Calculated properties

gas-phase reaction GaBr3(NMe3) → GaBr3 + NMe3 | ωB97M-V//PBE0-D3(BJ) (remark: this method missed its lab check) | bond-breaking enthalpy at 298 K: 152.7 kJ mol⁻¹ | ΔG_rxn at 298 K and 1 bar: 100 kJ mol⁻¹ | ΔG_rxn at 500 K and 1 bar: 64 kJ mol⁻¹ | ΔG_rxn at 700 K and 1 bar: 28 kJ mol⁻¹
gas-phase reaction RhCp(CO)(PEt3) → RhCp(CO) + PEt3 | ωB97M(2)//PBE0-D3(BJ) (remark: not checked against measurements; a ground state's spin is unsure) | bond-breaking enthalpy at 298 K: 279.2 kJ mol⁻¹
gas-phase reaction PtMe2(tmeda) → PtMe2 + tmeda, tmeda: tetramethylethylenediamine | ωB97M(2)//PBE0-D3(BJ) (remark: not checked against measurements) | bond-breaking enthalpy at 298 K: 240.3 kJ mol⁻¹
gas-phase reaction PMe2Ph → PMe2 + Ph | ωB97M-V//PBE0-D3(BJ) (remark: not checked against measurements) | bond-breaking enthalpy at 298 K: 356.4 kJ mol⁻¹ | ΔG_rxn at 298 K and 1 bar: 302 kJ mol⁻¹ | ΔG_rxn at 500 K and 1 bar: 265 kJ mol⁻¹ | ΔG_rxn at 700 K and 1 bar: 228 kJ mol⁻¹
gas-phase reaction Sb(NHMe)3 → Sb(NHMe)2 + NHMe | CCSD(T)//PBE0-D3(BJ) (remark: not checked against measurements) | bond-breaking enthalpy at 298 K: 260.7 kJ mol⁻¹
gas-phase reaction AlCl2(acac) → AlCl2 + acac, acac: acetylacetonato | ωB97M(2)//PBE0-D3(BJ) (remark: not checked against measurements) | bond-breaking enthalpy at 298 K: 586.0 kJ mol⁻¹
the gas-phase reaction InH2(NHMe) → InH2 + NHMe | CCSD(T)//PBE0-D3(BJ) (remark: not checked against measurements) | bond-breaking enthalpy at 298 K: 296.4 kJ mol⁻¹
the gas-phase reaction RuO2 → RuO + O | PBE0-D3(BJ) (remark: not checked against measurements; spin-orbit coupling is treated only roughly) | bond-breaking enthalpy at 298 K: 489.6 kJ mol⁻¹ | entropy of reaction at 298 K and 1 bar: 133 J/(mol K)
gas-phase reaction AsMe2(nPr) → AsMe2 + nPr | CCSD(T)//PBE0-D3(BJ) | bond-breaking enthalpy at 298 K: 265.6 kJ mol⁻¹
the gas-phase reaction Co(C2H4)(CO)2(NO) → Co(CO)2(NO) + C2H4 | ωB97M(2)//PBE0-D3(BJ) (remark: this method missed its lab check; the functionals disagree widely; far from the other functionals) | bond-breaking enthalpy at 298 K: 199.8 kJ mol⁻¹
gas-phase reaction WCl5(OMe2) → WCl5 + Me2O | r2SCAN-D4//PBE0-D3(BJ) (remark: this method missed its lab check; spin-orbit coupling is treated only roughly) | bond-breaking enthalpy at 298 K: 73.0 kJ mol⁻¹
gas-phase reaction ZnClBr → ZnCl + Br | r2SCAN-D4//PBE0-D3(BJ) | bond-breaking enthalpy at 298 K: 374.2 kJ mol⁻¹
gas-phase reaction PH2(iBu) → PH2 + iBu | ωB97M(2)//PBE0-D3(BJ) | bond-breaking enthalpy at 298 K: 299.1 kJ mol⁻¹
the gas-phase reaction Zr(NMe2)3(SMe) → Zr(NMe2)3 + SMe | CCSD(T)//PBE0-D3(BJ) (remark: not checked against measurements) | bond-breaking enthalpy at 298 K: 371.3 kJ mol⁻¹
gas-phase reaction WCl2(OiPr)4 → WCl2(OiPr)3 + OiPr | r2SCAN-D4//PBE0-D3(BJ) (remark: not checked against measurements) | bond-breaking enthalpy at 298 K: 330.9 kJ mol⁻¹
gas-phase reaction AsH2(nPr) → AsH2 + nPr | ωB97M(2)//PBE0-D3(BJ) | bond-breaking enthalpy at 298 K: 264.0 kJ mol⁻¹